DFT results

Compound	Space group	Functional	Result
InOF	Fddd, orthorhombic	HSE06	calculated band gap 3.13 eV
MgV3O4	I4/mmm, tetragonal	r²SCAN+U	density ρ 5.04 g cm⁻³
hexagonal TlNiF3	P6_3/mmc, hexagonal	r²SCAN	density ρ 7.54 g cm⁻³; formation energy with respect to competing phases -8 meV atom⁻¹; atomisation energy per atom 4.02 eV/atom
MgAlSe2Br	P3m1, trigonal	r²SCAN+rVV10	formation energy from the elements -1.31 eV/atom
CaSc4Si3	Cmcm, orthorhombic	GGA-PBE	density ρ 3.01 g cm⁻³; formation energy with respect to competing phases 67 meV atom⁻¹; atomisation energy per atom 4.66 eV/atom; DOS at the Fermi level 0.80 per eV per atom
K2TlAgF6	P2_1/c, monoclinic	r²SCAN	total magnetic moment per atom 0.00 μB/atom
TaZn2 Laves phase	-	r²SCAN	density ρ 11.86 g cm⁻³; formation energy with respect to competing phases -35 meV atom⁻¹; atomisation energy per atom 3.79 eV/atom; DOS at the Fermi level 0.30 per eV per atom
Cs3AuSe	Pnma, orthorhombic	GGA-PBE	total magnetic moment per atom 0.00 μB/atom
Cs2SnF6	P-3m1, trigonal	r²SCAN+rVV10	B0 30 GPa
KLaO2	P6_3/mmc, hexagonal	r²SCAN+rVV10	modulus of rigidity 35 GPa; Young modulus 91 GPa
NaPbCu2F7	Cc, monoclinic	r²SCAN	density ρ 5.50 g cm⁻³; formation energy with respect to competing phases 18 meV atom⁻¹; atomisation energy per atom 3.86 eV/atom
FeO2	R-3, rhombohedral	r²SCAN+U	total magnetic moment per atom 0.00 μB/atom
Na2YbCdSb2	Pmc2_1, orthorhombic	r²SCAN	formation energy from the elements -0.73 eV/atom
CsMnGaF6	Imma, orthorhombic	r²SCAN+U	formation energy from the elements -3.04 eV/atom
ordered NbI1.5Br2.5	Cm, monoclinic	r²SCAN+rVV10	atomic volume 31.9 Å³/atom
Cd3Te4	R-3m, rhombohedral	r²SCAN+rVV10	density ρ 5.81 g cm⁻³; formation energy with respect to competing phases 185 meV atom⁻¹; atomisation energy per atom 2.26 eV/atom; DOS at the Fermi level 0.29 per eV per atom